First-principles data

indium(II) selenide (C2/m, monoclinic) was studied in HSE06 hybrid DFT, where its calculated minimum direct energy gap equals 1.79 eV. In experiments on InSe (hexagonal layered), the smallest direct gap is 1.4 eV.
Within HSEsol, BaInNaP2 (I-4m2, tetragonal) is found to have a calculated minimum direct energy gap of 0.95 eV and a mass per unit volume of 4.59 g cm⁻³.
As4K2LiTi3 (C222, orthorhombic) was studied in r2SCAN meta-GGA, where its calculated minimum direct energy gap equals 0.40 eV.
B2Eu4O9 (P-1, triclinic) was studied in r2SCAN meta-GGA, where its calculated minimum direct energy gap equals 0.36 eV.
Within HSE06 hybrid DFT, Li2SrAs2 (I4/mmm) is found to have a calculated minimum direct energy gap of 0.96 eV.
CsCuSe3Zn2 (Ama2, orthorhombic) was studied in HSE06 hybrid DFT, where its calculated minimum direct energy gap equals 1.23 eV, its mass per unit volume equals 5.30 g cm⁻³ and its E_hull (compound itself excluded from the hull) equals 46 meV per atom.
F5NiRb2 (P4/mmm, tetragonal) was studied in HSE06 hybrid DFT, where its calculated minimum direct energy gap equals 3.71 eV and its mass per unit volume equals 3.61 g cm⁻³.
Within r2SCAN meta-GGA, Be2UZrN4 (I-4) is found to have a calculated minimum direct energy gap of 0.18 eV.
Within HSE06 hybrid DFT, AgSeTl (Pnma, orthorhombic) is found to have a calculated minimum direct energy gap of 1.22 eV.
Within r²SCAN+D4, molybdenum sulfoselenide (R-3m, rhombohedral) is found to have a calculated minimum direct energy gap of 0.94 eV.
HfO4RbSc (C2/m, monoclinic) was studied in HSE06 hybrid DFT, where its calculated minimum direct energy gap equals 6.48 eV, its mass per unit volume equals 5.84 g cm⁻³ and its E_hull (compound itself excluded from the hull) equals 6 meV per atom.
LiS2Sb (C2/m, monoclinic) was studied in HSE06 hybrid DFT, where its calculated minimum direct energy gap equals 2.31 eV.